First-principles data

crystal & space group & functional & effective mass of electrons [m₀] \\
\hline
Th3NpN6 & R-3 & r2SCAN meta-GGA & 6.60 \\
MgNiMoO(PO4)2 & Pnma & r2SCAN+U & 14.00 \\
Sr3GeAs4 & Pnma & r2SCAN+rVV10 & 0.42 \\
Ag2PdF7 & C2/c & r2SCAN meta-GGA & 4.70 \\
SnV2WO8 & Cmmm & r2SCAN+U & 0.86 \\
ZnSn2F6 & P2_1/c & r2SCAN meta-GGA & 1.30 \\
H2S & I4_1/acd & r2SCAN+rVV10 & 0.71 \\
Na2TlMnF8 & C2/m & r2SCAN+U & 3.90 \\
α-La2S3 & - & r2SCAN+rVV10 & 0.50 \\
RbTlS3 & P2_1 & r2SCAN+rVV10 & 0.95 \\
C11H11IN2O2 & P-1 & r2SCAN+rVV10 & 6.20 \\
Zn3Sn2O7 & Cmc2_1 & r2SCAN meta-GGA & 0.22 \\
Na2Hf(OH)6 & R-3 & r2SCAN+rVV10 & 0.49 \\
C16H24Cl4CuN2 & C2 & r2SCAN+rVV10 & 32.00 \\
FrB3H8 & Cmcm & r2SCAN+rVV10 & 1.20 \\
Rb3Pb2SnCl9 & P-3m1 & r2SCAN+rVV10 & 0.37 \\